PBEsol gives BePb3S3Se [R3m] a calculated E_gap of 0.00 eV.

HSE06 gives MgNbTi [Imm2] a calculated E_gap of 0.00 eV.

LDA predicts that CdO3Zn2 [Immm] has a calculated E_gap of 0.18 eV.

DD-RSH-CAM predicts that AlWN3 [P21/m] has a calculated E_gap of 2.91 eV.

HSE06 predicts that AuInPd3Sn [P3m1] has a calculated E_gap of 0.00 eV.

HSE06 gives GaO3Y [R-3c] (lattice fixed to that of LaGaO3) a calculated E_gap of 5.07 eV.

LDA predicts that As4GaIn4P [R3m] (+4.5% isotropic strain within the (0001) plane) has a calculated E_gap of 0.00 eV.

HSE06 gives Al2O5SrZn [C2] a calculated E_gap of 4.41 eV.

HSE06 predicts that Bi2GeS4 [R-3m] has a calculated E_gap of 1.21 eV.

HSE06 predicts that Ga2Rh2Sn [P-3m1] has a calculated E_gap of 0.00 eV.

HSE03 gives InAlPSb [Pmm2] (at 3 GPa) a calculated E_gap of 0.82 eV.

rev-vdW-DF2 predicts that HfS6TiZr [Cm] ([010] axis strained uniaxially by +2.4%) has a calculated E_gap of 0.50 eV.

QSGW gives BaFNaS [P4/nmm] a calculated E_gap of 5.93 eV.

optB86b-vdW gives Mo2SSe5W [Cm] a calculated E_gap of 0.88 eV.

r2SCAN0 predicts that In2S3 [C2/m] has a calculated E_gap of 2.73 eV. Experimentally, In2S3 (β, I41/amd) has a band gap of 2.1 eV (indirect).

PBEsol+D3(BJ) gives Ga2STe [P6_3mc] (+0.8% isotropic strain within the (0001) plane) a calculated E_gap of 0.38 eV.

HSE06 predicts that beryllium telluride [F-43m] has a calculated E_gap of 2.71 eV. In the lab, it shows a band gap of 2.8 eV (indirect).

sX-LDA gives ClHK2O [P2_1/m] a calculated E_gap of 5.05 eV.

r2SCANh predicts that C3F3La2O9Y [Amm2] (remark: doubtful: the step to a band edge, which was taken from another method's bands, may not hold here) has a calculated E_gap of 6.31 eV.

r²SCAN predicts that CoIrRhW [I-4m2] has a calculated E_gap of 0.00 eV.

HSE06 predicts that AgLaPt2Zn2 [Cccm] has a calculated E_gap of 0.00 eV.

PBEsol gives Cd2HfZn3 [P4/mmm] (lattice fixed to that of Mg2HfZn3) a calculated E_gap of 0.00 eV.

HSEsol+SOC predicts that Al2BPt6 [Fm-3m] (lattice fixed to that of Rh6Al2B) has a calculated E_gap of 0.00 eV.

HSE06 predicts that C4CaS4 [I4_1/amd] has a calculated E_gap of 2.45 eV.

TM gives AlN4Sc3 [R-3m] a calculated E_gap of 0.26 eV.

HSEsol gives K2LiAs [R3m] a calculated E_gap of 0.86 eV.

HLE16 gives Ag4Cs3KO4 [P1] a calculated E_gap of 2.62 eV.

HISS predicts that cubic Laves phase Cr2Hf has a calculated E_gap of 0.00 eV.

HSE06 gives CdPb3Se3Te [R3m] a calculated E_gap of 1.57 eV.

r²SCAN gives Ba3Ga2Pd3SiZn3 [Cm] a calculated E_gap of 0.00 eV.

DD-PBE0 predicts that CsH2N [Cm] (+2% isotropic strain within the (100) plane) has a calculated E_gap of 4.92 eV.

PBEsol predicts that Sc2ZrN3 [Immm] (-1.5% uniaxial strain along [010]) has a calculated E_gap of 0.00 eV.